Simulation summary

According to r²SCAN, Ag3ZrO6 (R-3) has a density of 6.48 g/cm3, an energy above the lowest-energy combination of other phases of 226 meV/atom, a cohesive energy (E_coh) of 4.11 eV per atom and a DOS at EF of 0.44 per eV per atom.
At the r²SCAN level, ScHf9N12 (C2/m) shows a formation energy from the elements of -1.9 eV per atom.
According to HSE, orthorhombic V2TeO7 (P212121, No. 19) has a calculated band gap of 3.9 eV.
At the r²SCAN level, cubic ordered DyIn0.25Ga0.75O3 (Ia-3, No. 206) shows a modulus of elasticity in shear of 71 GPa and an elastic modulus (E) of 185 GPa.
According to RPBE, the (100) face of perovskite-type CeRh3B has an adsorption energy of atomic nitrogen at the GGA-RPBE level of -0.62 eV.
At the r²SCAN level, NiCu2Au13 (I4/mmm) (remark: the magnetic order is undecided) shows a largest local moment of 0.25 μB, a volume magnetization μ0M of 0.01 T, a magnitude of the spin polarization at the Fermi level of 0.00 % and a ferromagnetic stabilization energy relative to the lowest competing magnetic order of 0.0 meV per magnetic atom.
According to HSE, tetragonal Ba3GeO5 (I4/mcm, No. 140) has a cell volume per atom of 17 A^3/atom.
At the r²SCAN level, orthorhombic Sn2GeO6 (Pbcn, No. 60) shows a density of 6.87 g/cm3, an energy above the lowest-energy combination of other phases of 33 meV/atom and a cohesive energy (E_coh) of 4.87 eV per atom.
At the r2SCAN+rVV10 level, the (310) face of tetragonal ordered Sr0.5Ca0.5BeO2 (I-4, No. 82) shows a surface energy σ of 0.8 J m-2.
According to BEEF-vdW, C_i in cubic ZrNi4Cd (F-43m, No. 216) (remark: in a cell of 24 atoms) has a single-atom carbon binding energy in the host of -2.19 eV and an effective volume of one added carbon atom of 11.6 Å3.
Measurements on Zn2SiO4 (R-3) find a formation enthalpy of -1636.7 kJ/mol, or -2.4233 eV/atom (298 K). According to r²SCAN, cubic zinc orthosilicate (Zn2SiO4) (Fd-3m, No. 227) has a formation energy from the elements of -2.2 eV per atom.
According to r²SCAN, tetragonal SrRu2Sn2 (I4/mmm, No. 139) has a formation energy from the elements of -0.3 eV per atom.
At the band alignment in G0W0 (on r2SCAN's bands) level, the (110) surface of Li3Ba3LaSm2O9 (C2221) (remark: 4f levels left out) shows an IP (G0W0, most stable surface) of 5.07 eV and an E_vac − E_CBM (G_0W_0) of 0.05 eV.
According to r2SCAN+rVV10, monoclinic LiLa3SnTe3 (Cc, No. 9) has a cell volume per atom of 30 A^3/atom.
At the r²SCAN level, trigonal Mn2Co12Ir12B (P3, No. 143) (remark: the magnetic order is undecided) shows a magnetization M of 1.0 Bohr magnetons per atom.
According to r²SCAN, orthorhombic CaFeB2 (Pnma, No. 62) has a formation energy from the elements of -0.1 eV per atom.
According to r²SCAN, the (20-21) surface of Sc2Co3Al (P63/mmc) has a surface energy σ of 2.0 J m-2.
At the DFT-LDA level, orthorhombic TiTaNbC3 (Imm2, No. 44) shows a modulus of elasticity in shear of 231 GPa and an elastic modulus (E) of 560 GPa.
According to r2SCAN+rVV10, cubic BaIr4Sb12 (Im-3, No. 204) has a cell volume per atom of 24 A^3/atom.
At the r²SCAN level, tetragonal Pd4Sb (I4/m, No. 87) shows a density of 11.41 g/cm3, an energy above the lowest-energy combination of other phases of 15 meV/atom, a cohesive energy (E_coh) of 4.13 eV per atom and a DOS at EF of 0.46 per eV per atom.
At the HSE level, rhombohedral Sr3Nb2O8 (R-3m, No. 166) shows a calculated minimum direct band gap of 5.86 eV and a bandgap calculated with spin–orbit coupling (SOC) of 5.82 eV.
According to RPBE, the (010) face of orthorhombic La2Si3 (Cmcm, No. 63) (remark: on (010), next to La and Si) has a RPBE activation energy for N2 dissociation from the gas phase of 0.62 eV, a dissociation barrier of adsorbed N2 (RPBE) of 1.01 eV, a DFT-RPBE transition state energy for dissociative chemisorption of N2 of 0.62 eV and a final-state energy EFS for N2 dissociation (adjacent fragments, RPBE) of -1.34 eV.
At the r²SCAN level, orthorhombic LuFeCo (Imma, No. 74) shows a density of 10.52 g/cm3, an energy above the lowest-energy combination of other phases of -5 meV/atom, a cohesive energy (E_coh) of 4.76 eV per atom and a DOS at EF of 0.49 per eV per atom.
According to r2SCAN+rVV10, Ca4Sc7HfZr4AsS23 (P1) has a compression modulus of 49 GPa.
In the lab, Na2Se (cubic, Fm-3m) shows a formation enthalpy of -343 kJ/mol (298 K). At the HSE06+D3 level, hexagonal disodium selenide (Na2Se) (P63/mmc, No. 194) shows a formation energy from the elements of -1.1 eV per atom.
According to the Wannier-Mott model (on r2SCAN's masses and permittivity), orthorhombic Mg2AlGe2P5 (C2221, No. 20) (remark: by the Wannier-Mott model) has a calculated electron–hole binding energy counted in the optical gap E_opt of 0.05 eV.
At the r2SCAN+rVV10 level, orthorhombic Mg9Sb2AsN3 (Cmmm, No. 65) shows a formation energy from the elements of -0.8 eV per atom.
According to HSE, monoclinic Hg3Cd8MoTe8Se4 (Cm, No. 8) has a calculated band gap of 0.3 eV.
At the r²SCAN level, the (100) surface of CaPdCu4 (F-43m) shows a surface energy σ of 1.4 J m-2.
At the r²SCAN level, hexagonal ScCuGe (P-62m, No. 189) shows a cell volume per atom of 16 A^3/atom.
At the r²SCAN level, orthorhombic Li2BiSbO6 (P2221, No. 17) shows a calculated band gap of 1.7 eV.
According to RPBE, the (100) face of tetragonal LaNiGe3 (I4mm, No. 107) (remark: on (100), next to La and Ni) has a final-state energy EFS for H2 dissociation (adjacent fragments, RPBE) of 0.42 eV.